When a free-standing (001) film of 4 cation layers cut from tetragonal (P42/nmc) HfO2 (indexed on a 3.6 × 3.6 × 5.2 Å cell, with 2 H2O taken up on each face per 25 Å² cell) is calculated with r2SCAN on r2SCAN+rVV10 geometries (remark: not checked against measurements), the bulk energy of the parent phase with respect to monoclinic P21/c bulk is 147.5 meV per cation.